Calculations on V_N defect in the interface region of Al2SiO5 on GaN(0001) (0.8 Å deep in GaN from interface 2, the N-polar (000-1) face of GaN in contact with Al2SiO5, coordinated by 3 Ga and 1 Si) with HSE06 (remark: one site in one model; includes a wider rearrangement of the stack; this method missed its lab check) yield an ε(+3/+1) − E_VBM, GaN of 0.75 eV, an energy from the +3/+1 defect transition level up to the GaN CBM of 2.46 eV, a (+3/+1) charge transition level above the VBM of amorphous Al2SiO5 of 1.70 eV and a depth of the (+3/+1) defect level below the conduction band edge of amorphous Al2SiO5 of 4.02 eV.

With PBEsol, we obtain for antipolar o-ZrO2 (Pbca) containing 12.5% Y and 6.25% Ge on a cation basis plus compensating V_O on 3.12% of the O sublattice (cell and ions relaxed to zero stress, single Zr26Y4Ge2O62 SQS cell) (remark: not checked against measurements) a smallest pseudocubic lattice constant of 5.077 Å, an intermediate axis length of the pseudocubic unit cell of 5.104 Å and a maximum pseudocubic lattice parameter of 5.238 Å.

With RPBE//r2SCAN+rVV10, we obtain for the etch step (*O)3Si(OCH3) + HF(g) + NH3(g) → (*O)2SiF(OCH3) + *OH + NH3(g) (HF breaking the Si-O back bond, with NH3 as the proton's relay) on α-cristobalite SiO2(101) at 4.9 OCH3/nm² (lateral cell size: 1.63 nm²) (remark: not checked against measurements; a better way to the gas may need less) an energy required to desorb the volatile reaction product of 0.01 eV.

Calculations on a Si vacancy near the interface of SiO2 on Si0.75Ge0.25(110) strained to Si (6.5 Å into the Si0.75Ge0.25 from interface 2, at a site bonded to 2 Ge + 2 Si) with HISS (remark: one site in one model; one charge is only metastable; a nearby site is lower; a lower state of another sort isn't counted; the defect moves or rebonds away from this site; the same calculation in HSE06 missed its lab check) yield an ε(-2/-3) − E_VBM, Si0.75Ge0.25 of 1.43 eV.

With r2SCAN+rVV10//rev-vdW-DF2, we obtain for the reaction Mo(C6H6)2* → Mo(C6H6)* + C6H6* on Si-terminated tetragonal MoSi2(112) precovered with 19.4 Mo per nm² (periodic surface cell of 1.65 square nanometres) (remark: the same calculation in rev-vdW-DF2 missed its lab check on clean surfaces' barriers; the barrier may be far too high, as the path may not begin at the reactant's lowest pose; the surface itself rearranges; the clean surface's value is doubtful; only an estimate, as no saddle converged; it binds differently on the clean surface) a difference in gas-referenced transition-state energy between the covered and clean surfaces (covered − clean) of -6.31 eV.

Calculations on Cd on Ga's site next to a vacancy of P in zinc-blende GaP (F-43m) (charge +1, spin 1/2, about Cs symmetry, nucleus: Ga with 3 P at 2.31 to 2.32 Å, 4.3 Å from the atom with the most spin) with r2SCAN on HSE06 geometries (remark: this charge is never the stable one; the isotropic part lacks core polarization; in a test radical the isotropic part was over 25% off the all-electron value) yield a Fermi contact term for ⁶⁹Ga of 33.5 MHz and a ⁶⁹Ga anisotropic hyperfine parameter b (A∥ = a + 2b) of 24.7 MHz.

Calculations on the transition state of the gas-phase protolysis SnClI3 + HI → SnI4 + HCl (singlet path) with ωB97X-D3(BJ) yield a bond-breaking Sn···Cl distance of 2.53 Å, a Mayer bond order of the scissile tin–chlorine bond of 0.63, a bond-breaking H···I distance of 1.89 Å, a Mayer bond order of the scissile hydrogen–iodine bond of 0.47, a distance between the Sn and I atoms of the bond being made of 2.96 Å and a Mayer bond index for the forming Sn-I bond of 0.61.

Calculations on an H atom (neighbours Zn at 1.59 Å (which has 4 O), Ga at 1.74 Å (4 O); nearest O at 2.36 and 2.46 Å) at interstitial H (charge -1; as H on metal; nearest metals Zn at 1.6 Å, Ga at 1.7 Å, Zn at 3.0 Å, Ga at 3.2 Å and In at 3.3 Å) in amorphous InGaZnO4 cooled from the melt at 3 K/ps with r²SCAN (remark: such values missed their lab check, which had only other elements; a learned potential made the glass; usually not the lowest form at this charge) yield a C_Q(²H) of 0.089 MHz and an electric-field-gradient (EFG) asymmetry η of 0.16.

With rev-vdW-DF2, we obtain for Ru(CH2CHCH2)2(cod) adsorbed on Ru(0001) precovered with 7.5 O per nm² (1.59 nm² cell, cod: 1,5-cyclooctadiene) (remark: this method missed its lab check on clean surfaces) a binding energy to the surface (negative if bound) of -1.50 eV.

With r2SCAN ΔSCF on HSE06 geometries, we obtain for an added Sn atom (bonded to 6 O at 2.01 to 2.14 Å; 3.0 Å into the amorphous InGaZnO4 from the interface) at Sn on Ga's site with added F (charge 0; 2.8 Å into the amorphous InGaZnO4 from the interface) in a stack of all-amorphous Al2O3-on-InGaZnO4 stack (remark: atoms' shifts narrowly missed their lab check; one small model of the interface; includes a wider rearrangement of the stack) a XPS binding energy of Sn 3d5/2 from the valence-band edge of amorphous InGaZnO4, with single-line calibration to experiment of 484.69 eV.

With PBEsol, we obtain for Si randomly substituted for Al in AlRu (Pm-3m) (defect-to-lattice-site ratio 25.0:100, corresponding to 50% of the aluminum positions) a root-mean-square displacement of atoms from their ideal lattice positions of 0.06 Å and an ε_max, largest principal strain against the volume-matched perfect crystal, in any cell, ±2 pp of 0.2 %.

With harmonic transition-state theory on r2SCAN+rVV10//rev-vdW-DF2, we obtain for the reaction Rh(EtCp)(chd)* → Rh(cyclo[C(CHCH3)CHCHCHCH])(chd)* + H* on Rh(211) (chd: 1,3-cyclohexadiene) (remark: the same calculation in rev-vdW-DF2 missed its lab check on barriers; an adsorbate's ring lies on the surface, and has nearly left its metal; the slab's lower magnetic state isn't used) a 200 °C forward rate constant, log10(k/s⁻¹) of 6.8, a 300 °C forward rate constant, log10(k/s⁻¹) of 7.9, a 400 °C forward rate constant, log10(k/s⁻¹) of 8.7 and a log₁₀(k_−1/s⁻¹), reverse step, per site with θ = 1 for each reacting adsorbate, T = 300 °C of -5.5.